{"compound": "Ta diffusion along the Σ9 (114)[1-10] STGB in bcc Mo", "method": "DFT (PBEsol)", "remark": "the same calculation in r2SCAN missed its lab check", "solute segregation energy from the preferred site in bulk molybdenum (negative for binding) [eV]": -0.41}
{"compound": "gas-phase dissociative ionization e⁻ + Hf(OMe)4(NMe3) → Hf(OMe)3(NMe3)⁺ + OCH3 + 2 e⁻", "method": "r2SCAN-D4//ωB97X-D3(BJ)", "remark": "not checked against measurements", "thermochemical threshold at 0 K [eV]": 8.81}
{"compound": "HfO4Zr", "space_group": "Pc, monoclinic", "system": "vacancy–silicon complex (VO–SiHf), polar orthorhombic phase, Hf and Zr in alternate (001) planes, charge -1, spin 1/2, on the O site with 2 Hf and 1 Zr at a mean 2.11 Å, about C1 symmetry, nucleus: O with 1 Si at 1.73 Å, 1 Hf at 2.09 Å and 1 Zr at 2.28 Å, 1.73 Å from the atom with the most spin", "method": "r2SCAN on HSE06 geometries", "remark": "the sign means little, as η is near 1", "¹⁷O CQ [MHz]": -2.83}
{"compound": "4H-CSi", "system": "boron–aluminum complex (BC–AlSi), 4H polytype, Si(h) and C(k) sites, q = -1, S = 1/2, symmetry ~Cs", "method": "DD-PBE0 on HSE06 geometries", "spin population summed over all Al atoms [electrons]": 0.14, "spin population summed over all B atoms [electrons]": 0.45, "spin population summed over all C atoms [electrons]": 0.32, "spin population summed over all Si atoms [electrons]": 0.09}
{"compound": "Al3Ni2", "space_group": "P-3m1, trigonal", "system": "Ni2Al3-type (D5₁₃), [0001] uniaxial-stress tension", "method": "DFT (r2SCAN)", "energy relative to the unstrained structure at 15% tensile strain [meV/atom]": 174.0, "energy relative to the unstrained structure at 17.5% tensile strain [meV/atom]": 220.1, "energy relative to the unstrained structure at 20% tensile strain [meV/atom]": 267.4, "energy relative to the unstrained structure at 22.5% tensile strain [meV/atom]": 315.0, "energy relative to the unstrained structure at 25% tensile strain [meV/atom]": 361.6}
{"compound": "NTa", "space_group": "Fm-3m, cubic", "system": "substrate-free layer, 1.91 nm thick, parallel to the (111) plane, 15-layer slab, Ta-terminated on both sides", "method": "PBEsol on rescaled r2SCAN geometries", "DOS at EF [states/(eV atom)]": 0.422}
{"compound": "acid hydrolysis of the Si–O bond in the SiO2 cluster model Si(OSiH3)(OH)2-OSiH3 by aqueous H3O⁺", "system": "with 4 extra explicit water molecules and 1 M etchant, via an associative route", "method": "ωB97M-V/SMD//B3LYP-D4", "remark": "this method missed its lab check; probably too high, as the hydronium must stay beside the bond", "G_rel of the reactant complex (RC) at 25 °C, with the infinitely separated reactants set to zero [kJ/mol]": 24.0, "Gibbs free energy of the first intermediate (adduct) relative to the separated reactants at 25 °C [kJ/mol]": 72.2, "Gibbs free energy of the second intermediate (adduct) relative to the separated reactants at 25 °C [kJ/mol]": 77.2, "ΔG(INT3, adduct) vs. separated reactants at 25 °C [kJ/mol]": 83.5, "relative free energy of the product complex (PC) at 25 °C, with the sum of the isolated reactants set to zero [kJ/mol]": 46.1}
{"compound": "alpha-Al2O3", "space_group": "R-3c, rhombohedral", "system": "germanium–carbon complex (GeAl–CO), spin-1/2 center with charge 0 and roughly C1 symmetry", "method": "hybrid DFT (HSE06)", "spin population summed over all Al atoms [electrons]": 0.08, "spin population summed over all C atoms [electrons]": 0.74, "spin population summed over all Ge atoms [electrons]": 0.01, "spin population summed over all O atoms [electrons]": 0.17}